Simulation summary

SrLa2Ag in P4mm, No. 99 was studied in v2-sregTM (remark: doubtful), where its mean Fermi speed equals 2.311 10⁵ m/s.
Within HISS+SOC, Zr3Au in P4/mmm, No. 123 (remark: doubtful) is found to have a mean Fermi speed of 3.176 10⁵ m/s.
Sc2RuIn in P4/mmm, No. 123 was studied in r2SCAN meta-GGA (remark: doubtful), where its mean Fermi speed equals 6.038 10⁵ m/s.
WCoNi2 in I4/mmm was studied in HSE03, where its mean Fermi speed equals 4.054 10⁵ m/s.
Within TM, InSn2 in I4/mmm, No. 139 (remark: doubtful) is found to have a mean Fermi speed of 11.05 10⁵ m/s.
Within r2SCAN meta-GGA, L12 MnPd3 in Pm-3m, No. 221 (remark: doubtful) is found to have a mean Fermi speed of 3.816 10⁵ m/s.
Within GGA-PBEsol, MgInSnBi in P4mm (remark: doubtful) is found to have a mean Fermi speed of 8.671 10⁵ m/s.
Within TASK, Sr2MgAu in P4/mmm (remark: doubtful) is found to have a mean Fermi speed of 4.781 10⁵ m/s.
Within r2SCAN meta-GGA, ordered Sn0.5Ge0.5 in C2/m, No. 12 (remark: doubtful) is found to have a mean Fermi speed of 9.167 10⁵ m/s.
CoAgAl2 in P-3m1, No. 164 was studied in r2SCAN meta-GGA (remark: doubtful), where its mean Fermi speed equals 5.635 10⁵ m/s.
Within GGA-PBEsol, Np in P4/nmm, No. 129 (remark: doubtful) is found to have a mean Fermi speed of 2.164 10⁵ m/s.
Mo3Cr in P4/mmm, No. 123 was studied in HISS, where its mean Fermi speed equals 5.074 10⁵ m/s.
Ba2PtGa in R3m, No. 160 was studied in HISS (remark: doubtful), where its mean Fermi speed equals 2.976 10⁵ m/s.
LaYNiCu in Amm2, No. 38 was studied in DFT-LDA (remark: doubtful), where its mean Fermi speed equals 3.100 10⁵ m/s.
AgCu3 in P4/mmm, No. 123 was studied in r2SCAN meta-GGA (remark: doubtful), where its mean Fermi speed equals 9.468 10⁵ m/s.
HfZr2Ag in P4/mmm was studied in HSE12s (remark: doubtful), where its mean Fermi speed equals 2.834 10⁵ m/s.